A nanosheet of TaSSe was studied in DFT-PBEsol, where its wavenumber of the lowest-lying optical phonon at the Brillouin zone centre (negative if imaginary) equals 161.1 cm⁻¹. C₁₀H₁₀O₄S₂ (P1̄) was studied in rVV10, where its m_h* (harmonic average over directions) equals 1.522 mₑ.